Calculated properties

compound  symmetry  method  result
PtZr6Br15  Im-3m, #229  r2SCAN+rVV10  states at Fermi level with spin-orbit coupling 0.48 per eV per atom
Sc2CPo  P6_3/mmc, #194  r2SCAN  states at Fermi level with spin-orbit coupling 0.42 per eV per atom
Mg14SiSb  P-6m2, #187  r2SCAN  states at Fermi level with spin-orbit coupling 0.37 per eV per atom
Ca2Au7Ge2  C2/m, #12  r2SCAN  states at Fermi level with spin-orbit coupling 0.36 per eV per atom
Ti3Co2Ir  P4/mmm  r2SCAN  states at Fermi level with spin-orbit coupling 0.65 per eV per atom; cohesive energy with spin-orbit coupling 5.53 eV/atom
Y2AuGa3  P3m1, #156  r2SCAN  states at Fermi level with spin-orbit coupling 0.20 per eV per atom
GeTe  P3m1  r2SCAN+rVV10  states at Fermi level with spin-orbit coupling 0.11 per eV per atom
LaNiIrGa2  P4/nmm, #129  r2SCAN  states at Fermi level with spin-orbit coupling 0.50 per eV per atom
Sc4NiPt5  C2/m  r2SCAN  states at Fermi level with spin-orbit coupling 0.60 per eV per atom; cohesive energy with spin-orbit coupling 5.75 eV/atom
BaIrZnIn2  P4/mmm, #123  r2SCAN  states at Fermi level with spin-orbit coupling 0.63 per eV per atom
Nb4WMo3  P4/mmm, #123  r2SCAN  states at Fermi level with spin-orbit coupling 0.56 per eV per atom
Ba4Pd2Bi5  P2/m, #10  r2SCAN+rVV10  states at Fermi level with spin-orbit coupling 0.43 per eV per atom
CoPt2Sn4  R-3m  r2SCAN  states at Fermi level with spin-orbit coupling 0.33 per eV per atom
LaAuSb  Cm, #8  r2SCAN+rVV10  states at Fermi level with spin-orbit coupling 0.40 per eV per atom
LaNiSb3  Pbcm, #57  r2SCAN  states at Fermi level with spin-orbit coupling 0.28 per eV per atom
Hf3Pd2N  Cmmm  r2SCAN  states at Fermi level with spin-orbit coupling 0.64 per eV per atom